First-principles data

compound & space group & case & functional & remark & result \\
\hline
HfSeTe & P3m1 & sheet, 3 layers & PBE+D3(BJ) & - & mean nearest-neighbour (NN) spacing 2.734 Å; thickness between the outermost atoms 16.15 Å; average spacing between adjacent layers 6.388 Å \\
NbW3Te6S2 & - & sheet & r2SCAN meta-GGA & - & mean nearest-neighbour (NN) spacing 2.574 Å; thickness between the outermost atoms 3.910 Å; a 6.962 Å; lattice parameter b 12.08 Å; mean W NN distance 2.407 Å; mean Nb NN distance 2.429 Å \\
TiTaAl4 & Amm2 & (010) slab, 7.9 Å thin film & DFT (PBE) & - & mean nearest-neighbour (NN) spacing 2.754 Å; vertical distance between the film's topmost and bottommost nuclei 6.236 Å; min. internuclear distance 2.693 Å \\
SnPb2SiCGe3 & Amm2 & (010) surface, 20.7 Å film & DFT (PBEsol) & - & mean nearest-neighbour (NN) spacing 2.353 Å; vertical distance between the film's topmost and bottommost nuclei 21.47 Å; min. internuclear distance 2.251 Å \\
Ga5P2As3 & Cm & (010) surface, 5.9 Å film & DFT (PBEsol) & - & mean nearest-neighbour (NN) spacing 2.383 Å; vertical distance between the film's topmost and bottommost nuclei 4.496 Å; min. internuclear distance 2.324 Å \\
TiRuSi & Pnma & (001) slab, 14.5 Å thin film & DFT (PBE) & - & mean nearest-neighbour (NN) spacing 2.463 Å; vertical distance between the film's topmost and bottommost nuclei 13.01 Å; min. internuclear distance 2.329 Å \\
MnFe2Co & Imm2 & (010) slab, 4.0 Å thin film & DFT (PBE) & - & mean nearest-neighbour (NN) spacing 2.378 Å; vertical distance between the film's topmost and bottommost nuclei 2.431 Å; min. internuclear distance 2.342 Å \\
HfSn2 & - & (0001)-cut slab, roughly 13 Å in thickness, outermost Sn sites occupied by Pb & DFT (PBE) & - & mean nearest-neighbour (NN) spacing 2.970 Å; thickness between the outermost atoms 10.90 Å; nearest-neighbor distance between a substituted site and the rest of the film 3.204 Å \\
InAlPSb & R3m & (11-20) slab, 4.2 Å thin film & DFT (PBEsol) & - & mean nearest-neighbour (NN) spacing 2.452 Å; vertical distance between the film's topmost and bottommost nuclei 3.216 Å; min. internuclear distance 2.302 Å \\
RbGdSe2 & R-3m & (11-20) slab, 4.2 Å thin film & DFT (PBEsol) & - & mean nearest-neighbour (NN) spacing 2.900 Å; vertical distance between the film's topmost and bottommost nuclei 2.570 Å; min. internuclear distance 2.721 Å \\
GaAlN2 & P3m1 & (11-20) slab, 9.4 Å thin film & DFT (PBEsol) & - & mean nearest-neighbour (NN) spacing 1.865 Å; vertical distance between the film's topmost and bottommost nuclei 7.979 Å; min. internuclear distance 1.797 Å \\
Sr2HfRuO6 & I4/m & (100) slab, 5.6 Å thin film & DFT (PBEsol) & - & mean nearest-neighbour (NN) spacing 2.027 Å; vertical distance between the film's topmost and bottommost nuclei 5.065 Å; min. internuclear distance 1.811 Å \\
Cd3S2Se & Imm2 & (010) slab, 18.8 Å thin film & r2SCAN meta-GGA & - & mean nearest-neighbour (NN) spacing 2.537 Å; vertical distance between the film's topmost and bottommost nuclei 17.22 Å; min. internuclear distance 2.472 Å \\
Ra & Im-3m & (110) surface, 7.2 Å film & r2SCAN meta-GGA & - & mean nearest-neighbour (NN) spacing 4.444 Å; vertical distance between the film's topmost and bottommost nuclei 3.581 Å; min. internuclear distance 4.444 Å \\
Ag3Zn & C2/m & (010) slab, 5.7 Å thin film & DFT-LDA & - & mean nearest-neighbour (NN) spacing 2.605 Å; vertical distance between the film's topmost and bottommost nuclei 4.174 Å; min. internuclear distance 2.580 Å \\
CsBSe3 & P2_1/c & (001) slab, 8.9 Å thin film & DFT (PBEsol) & - & mean nearest-neighbour (NN) spacing 2.325 Å; vertical distance between the film's topmost and bottommost nuclei 10.15 Å; min. internuclear distance 1.891 Å \\
VMoO2 & P-3m1 & (10-10) surface, 4.7 Å film & DFT (PBE) & doubtful: the cells may differ in a second way, such as a distortion that only some of them made, so their differences needn't come from the stated change & mean nearest-neighbour (NN) spacing 2.062 Å; vertical distance between the film's topmost and bottommost nuclei 3.873 Å; min. internuclear distance 1.995 Å \\
ZnSe & P4/nmm & nanosheet, 1-layer slab & PBE+D3(BJ) & - & mean nearest-neighbour (NN) spacing 2.522 Å; thickness between the outermost atoms 3.037 Å; a 4.026 Å \\
GaAlInP3 & P3m1 & (11-20) surface, 9.9 Å film & DFT (PBEsol) & - & mean nearest-neighbour (NN) spacing 2.371 Å; vertical distance between the film's topmost and bottommost nuclei 8.748 Å; min. internuclear distance 2.318 Å \\
hcp Ag & P63/mmc & (0001) surface, 12.0 Å film & DFT (PBE) & - & mean nearest-neighbour (NN) spacing 2.921 Å; vertical distance between the film's topmost and bottommost nuclei 9.510 Å; min. internuclear distance 2.919 Å \\
ZrTiSe4 & P2/m & nanosheet, 3 monolayers & PBE+D3(BJ) & - & mean nearest-neighbour (NN) spacing 2.586 Å; thickness between the outermost atoms 15.15 Å; average spacing between adjacent layers 5.970 Å \\
Ge2N2O & Cmc21 & (010) surface, 11.7 Å film & DFT (PBE) & - & mean nearest-neighbour (NN) spacing 1.790 Å; vertical distance between the film's topmost and bottommost nuclei 10.33 Å; min. internuclear distance 1.731 Å \\
φ-AgIn2 & I4/mcm & (101) surface, 11.2 Å film & DFT (PBE) & - & mean nearest-neighbour (NN) spacing 2.923 Å; vertical distance between the film's topmost and bottommost nuclei 9.838 Å; min. internuclear distance 2.888 Å \\
dhcp Al & - & (0001) slab, 7.1 Å thin film & r2SCAN meta-GGA & - & mean nearest-neighbour (NN) spacing 2.808 Å; vertical distance between the film's topmost and bottommost nuclei 4.661 Å; min. internuclear distance 2.808 Å \\